formula, space group, case, method, remark, result
In2CdGeAs4, I-42m, -, r²SCAN with spin–orbit coupling, "The undoped crystal's own electrons and holes change the coefficient by 10 μV/K or more up to 10¹⁸ per cm³ at 300 K, up to 10¹⁹ at 600 K and up to 10¹⁹ at 900 K, and the second set's often at heavier doping and lower temperature too. Those values, of which some even have their sign reversed, hang on the gap, and on giving electrons and holes the same relaxation time. r2SCAN usually makes a gap too narrow. HSE06 gives these bands a gap of 0.44 eV", undoped Seebeck coefficient α at room temperature (scattering rate ∝ DOS) -134 μV K⁻¹; undoped Seebeck coefficient α at 600 K (scattering rate ∝ DOS) -61 μV K⁻¹; undoped Seebeck coefficient α at 900 K (scattering rate ∝ DOS) -43 μV K⁻¹
MoSc6O12, R-3, holes, HSE06 with spin–orbit coupling, -, Seebeck coefficient S at T = 600 K and doping concentration 1e+18 cm⁻³ 774 μV K⁻¹; Seebeck coefficient S at T = 600 K and doping concentration 1e+19 cm⁻³ 576 μV K⁻¹; Seebeck coefficient S at T = 600 K and doping concentration 1e+20 cm⁻³ 380 μV K⁻¹; Seebeck coefficient S at T = 600 K and doping concentration 1e+21 cm⁻³ 194 μV K⁻¹
CaFe2O4-type Ho2BaO4, -, at 300 kelvin, r²SCAN, -, third- to second-order force ratio F_3/F_2 in percent at classical thermal displacements 15; 4ph percentage of the scattering rate of heat-carrying modes 5; percentage of κ_lat carried by phonon coherences 6
zircon VDyO4, -, at 600 kelvin, r²SCAN, -, "lattice thermal conductivity κ_L in the a direction 3.8 W m⁻¹ K⁻¹; LTC along the b-axis 3.8 W m⁻¹ K⁻¹; κ_L,c 4.9 W m⁻¹ K⁻¹"
InTeCl, P21/c, -, HSE06, -, ε_inf 5.74; refractive index (RI) 2.40; linear birefringence 0.252; sub-bandgap reflectance 0.169; α_el 13.6 Å³ per formula unit
andalusite (Al2SiO5), -, at 600 kelvin, r²SCAN, -, frequency at 50% cumulative lattice thermal conductivity 96 cm-1; frequency at 90% cumulative lattice thermal conductivity 372 cm-1
InTeSe3, P21/m, electrons, HSE06 with spin–orbit coupling, -, Seebeck coefficient S at room temperature and doping concentration 1e+18 cm⁻³ 1 μV K⁻¹; Seebeck coefficient S at room temperature and doping concentration 1e+19 cm⁻³ 1 μV K⁻¹; Seebeck coefficient S at room temperature and doping concentration 1e+20 cm⁻³ 0 μV K⁻¹; Seebeck coefficient S at room temperature and doping concentration 1e+21 cm⁻³ -1 μV K⁻¹
Ni5O8, C2/m, at 600 K, r²SCAN+U, -, third- to second-order force ratio F_3/F_2 in percent at classical thermal displacements 19; 4ph percentage of the scattering rate of heat-carrying modes 5; percentage of κ_lat carried by phonon coherences 3